| Crystal | Space group | System | Functional | Remark | Result |
|---|---|---|---|---|---|
| SrCa2Ag | Cmcm | compare: elements | DFT-PBEsol | - | V_PBEsol 34.96 A^3/atom; formation energy calculated with the PBEsol functional -0.169 eV atom⁻¹; maximum local magnetic moment (PBEsol) 0.00 Bohr magnetons |
| half-Heusler AuBiCa | - | - | r2SCAN+rVV10 | - | formation energy from the elements -0.79 eV atom⁻¹ |
| VFe3Si2 | C2/m | - | DFT (r2SCAN) | - | ρ_calc 7.05 g/cm³; energy above the convex hull of competing phases 11 meV per atom; cohesive energy E_c 5.00 eV atom⁻¹; total DOS at the Fermi energy 0.12 per eV per atom |
| cubic CaSiO3 perovskite | Pm-3m | - | an estimate of Ce³⁺'s light (r2SCAN+U ΔSCF and a learned potential's force constants, scaled to measurement) | - | est. Ce(III) 5d-to-4f transition energy in emission 4.02 eV |
| full-Heusler FeRh2Sn(331) | Fm-3m | - | DFT (r2SCAN) | - | work function 4.34 eV |
| Fe3C-type Pt3Si(101) | - | - | DFT (r2SCAN) | - | work function 5.40 eV |
| Ba9Ca17O27Pd | Cm | no spin | r2SCAN0 | - | formation energy from the elements -2.86 eV atom⁻¹ |
| Ba4Nb14O23 | Cmmm | - | DFT (r2SCAN) | +1.39 eV on another face | atomic hydrogen adsorption energy minus OH adsorption energy from the r²SCAN meta-GGA 0.56 eV |